First-principles data

With r2SCAN + SOC, we obtain for electrons in Mg₄Se₃S [Pm-3m, cubic] an absolute Seebeck coefficient S(T = 900 K) at doping level N = 1e+18 cm⁻³ of -549 μV K⁻¹, an absolute Seebeck coefficient S(T = 900 K) at doping level N = 1e+19 cm⁻³ of -355 μV K⁻¹ and an absolute Seebeck coefficient S(T = 900 K) at doping level N = 1e+20 cm⁻³ of -187 μV K⁻¹.
Calculations on inverse spinel Zn2SnO4 [Imma] with r²SCAN yield a compressive thermal stress along a per unit temperature rise in a fixed cell at 300 K of 3.2 MPa/K, a ∂Pb/∂T at constant strain at 300 K of 3.6 MPa/K and a ∂Pc/∂T at constant strain at 300 K of 3.5 MPa/K.
Calculations on AgMg3(CO3)4 [C2] (at 600 K) with r²SCAN yield a median mean free path of heat-carrying phonons of 7.2 nm, a median heat-carrier speed of 3.1 km s⁻¹ and a median relaxation time τ of the heat carriers of 2.5 ps.
With r²SCAN, we obtain for LaMg₂Pd [Cmcm, orthorhombic] a mean linear CTE at 300 K of 14.6 ppm/K, a full-QHA average linear expansion coefficient α at 300 K of 15.6 ppm/K, an electronic part of the thermal expansion of 0.1 ppm/K, a thermodynamic Gruneisen parameter (300 K) of 1.44, an isochoric temperature derivative of pressure at 300 K of 2.4 MPa/K and a ΔVZP/V_static of 0.48 % of volume.
Calculations on Rb3CoO2 [Pnma] with r²SCAN yield an rms atomic displacement of rubidium per Cartesian direction at 298 K of 0.177 Å, an rms atomic displacement of cobalt per Cartesian direction at 298 K of 0.129 Å and an rms atomic displacement of oxygen per Cartesian direction at 298 K of 0.164 Å.
Calculations on CaMgSi [Pnma, orthorhombic] with r²SCAN (remark: may be too low, without LO-TO splitting) yield a frequency of the highest phonon mode of 323 1/cm.
With HSE06 + SOC, we obtain for holes in InGa2N3 [Cc] an absolute Seebeck coefficient S(T = 600 K) at doping level N = 1e+18 cm⁻³ of 712 μV K⁻¹, an absolute Seebeck coefficient S(T = 600 K) at doping level N = 1e+19 cm⁻³ of 514 μV K⁻¹, an absolute Seebeck coefficient S(T = 600 K) at doping level N = 1e+20 cm⁻³ of 319 μV K⁻¹ and an absolute Seebeck coefficient S(T = 600 K) at doping level N = 1e+21 cm⁻³ of 142 μV K⁻¹.
With r²SCAN, we obtain for VAl₁₀ [Fd-3m, cubic] (at a temperature of 600 K) a third-order anharmonic force in classically sampled thermal configurations as a percent of the harmonic force of 24, a % of heat-carrying phonon scattering from 4ph processes of 12 and a tunnelling contribution as a percentage of thermal conductivity of 51.
Calculations on BaCaGe [P4/nmm] (at 300 K) with r²SCAN yield a lattice thermal conductivity (κl) along [100] of 2.1 W m⁻¹ K⁻¹, a κ_lat (b axis) of 2.1 W m⁻¹ K⁻¹ and a lattice thermal conductivity along the c axis of 1.1 W m⁻¹ K⁻¹.
With r²SCAN, we obtain for CaHgSn [P6₃mc, hexagonal] an electron-phonon resistivity at 300 K of 69.0 μΩ-cm.
Calculations on Ag₂MgSnSe₄ [I-42m, tetragonal] with HSE06 + SOC yield an intrinsic Seebeck coefficient at 600 K with DOS scattering of -817 μV K⁻¹ and an intrinsic Seebeck coefficient at 900 K with DOS scattering of -541 μV K⁻¹.
With r2SCAN+rVV10, we obtain for SrIn₂P₂ [P6₃/mmc, hexagonal] (at a temperature of 300 K) a third-order anharmonic force in classically sampled thermal configurations as a percent of the harmonic force of 18, a % of heat-carrying phonon scattering from 4ph processes of 7 and a tunnelling contribution as a percentage of thermal conductivity of 1.
Calculations on InGaSiF₆ [P3m1, trigonal] with r²SCAN (remark: without LO-TO splitting) yield a maximum zone-center phonon frequency (no LO-TO splitting) of 699 1/cm.
With HSE06 + SOC, we obtain for holes in Ge₅Si₁₁ [P1, triclinic] an absolute Seebeck coefficient S(T = 900 K) at doping level N = 1e+18 cm⁻³ of 598 μV K⁻¹, an absolute Seebeck coefficient S(T = 900 K) at doping level N = 1e+19 cm⁻³ of 440 μV K⁻¹, an absolute Seebeck coefficient S(T = 900 K) at doping level N = 1e+20 cm⁻³ of 249 μV K⁻¹ and an absolute Seebeck coefficient S(T = 900 K) at doping level N = 1e+21 cm⁻³ of 81 μV K⁻¹.
With r2SCAN+U, we obtain for Co₂P₂O₇ [P-1, triclinic] (remark: has imaginary modes; without LO-TO splitting) a maximum zone-center phonon frequency (no LO-TO splitting) of 1136 1/cm.
Calculations on CsTbCdSe₃ [Cmcm, orthorhombic] (at a temperature of 600 K) with r2SCAN+rVV10 yield a frequency at 50% cumulative lattice thermal conductivity of 36 1/cm and a frequency at 90% cumulative lattice thermal conductivity of 120 1/cm.